{"compound": "amorphous gallium zinc oxide with an atomic Ga:Zn ratio of 5:1", "system": "O atom (bonded to 4 Ga; to 3 Ga without the defect; 2.94 Å from the defect) at an O vacancy with one H 2.9 Å away (charge -1; as H on metal; the missing O was bonded to 3 Ga; the metals nearest to the vacant site are Ga at 1.6 Å, Ga at 1.6 Å, Ga at 2.1 Å, Ga at 3.4 Å and Ga at 3.4 Å)", "method": "LAK on r²SCAN geometries", "remark": "such values missed their lab check; a learned potential made the glass; metals trap two of the electrons; the sign means little, as η is near 1", "C_Q(¹⁷O) [MHz]": 2.35}